| compound | space group | system | theory | calculated VBM–CBM gap [eV] | observed |
|---|---|---|---|---|---|
| Ra2LaSbO6 | R-3 | - | DD-r2SCANH | 6.80 | - |
| MgPt3O8 | R-3m, no. 166 | - | M06-SX | 0.00 | - |
| In2Al5N4As3 | R3m, no. 160 | - | AM05 | 0.00 | - |
| ScCuOTe | P4/nmm, no. 129 | - | LDA | 0.51 | - |
| Cs4Br3I | Cmmm, no. 65 | - | GW (G₀W₀@HSE06) | 6.63 | - |
| LiNaSO4 | I-4, no. 82 | - | DD-RSH-CAM | 11.19 | - |
| Li2TlAsBr6 | R-3 | on the lattice of Li2TlSbBr6 | PBEsol | 2.43 | - |
| K3OI | Pm-3m, no. 221 | - | sX-LDA | 2.04 | - |
| CsAgZnSe2 | I-4m2, no. 119 | - | HSE03+SOC | 1.36 | - |
| RbK2I3 | P-3m1, no. 164 | - | r2SCANh | 5.00 | - |
| indium monosulfide | R-3m, no. 166 | - | HSE06 | 1.64 | InS (orthorhombic, Pnnm): band gap 1.9 eV |
| HfSnO4 | Cmmm, no. 65 | ε_biax = -0.5% in the (001) plane | DD-r2SCANH | 5.10 | - |